First-principles data

* F24P7Pt2Sb(11-23) slab (space group R3m): r2SCAN+rVV10 surface energy σ 0.13 J/m^2
* BaZrRuGeO (space group P4/nmm), (001) surface: r2SCAN surface energy σ 0.08 J/m^2